According to AM05, RbBeSb in P$\bar{6}$m2 has a mean electron effective mass of 0.46 electron masses. At the PBEsol level, Hg8S5Te3 in P3m1 shows a lowest optical phonon at the zone centre (negative if imaginary) of 12.36 cm⁻¹. At the r²SCAN level, Ti$_{4}$ZnInN$_{2}$ in P$\bar{6}$m2 shows a formation energy of -1.18 eV per atom. According to PBEsol+D3(BJ), Zn5S3TeSe in P1 has a hole mass (harmonic mean over directions) of 0.316 m_e. According to PBEsol+D3, ordered Hg$_{0.25}$Cd$_{0.75}$Se$_{0.5}$Te$_{0.5}$ in Cmm2 has a mean electron effective mass of 0.05 electron masses. According to r²SCAN, ZnO (applied [0001]–[1$\bar{1}$00] shear of +4.5%) has a mean distance to the nearest neighbour of 1.975 Å, a shortest distance from Zn to its first shell of neighbours of 1.974 Å and a longest distance from Zn to its first shell of neighbours of 1.982 Å. At the rVV10 level, Sn$_{3}$SSe$_{5}$ in R3 (applied [1$\bar{1}$00]–[11$\bar{2}$0] shear of +1.2%) shows an energy relative to the unstrained cell of 0.394 meV/atom and a shear stress of 0.398 GPa. According to PBEsol, rock-salt SnTe has a bulk modulus of 47 GPa. Experiment gives it a bulk modulus of 42 GPa (rock-salt). At the HISS+SOC level, AuCuInGaTe$_{4}$ in I$\bar{4}$ shows a calculated smallest direct gap of 0.879 eV and a hole mass (harmonic mean over directions) of 0.139 m_e. At the N12 level, Ca$_{2}$AuZn$_{2}$ in Immm shows a density of states within about 0.2 eV of the Fermi level of 0.571 states/eV per atom. According to PBEsol, K$_{2}$NaH$_{2}$F in Cm has a mean electron effective mass of 0.60 electron masses. At the PBEsol level, ordered Mg$_{0.4}$Zn$_{0.6}$Te in R3m shows a lowest optical phonon at the zone centre (negative if imaginary) of 25.26 cm⁻¹, a mean electronic relative permittivity of 7.506 and a long-wavelength refractive index (mean over directions) of 2.740.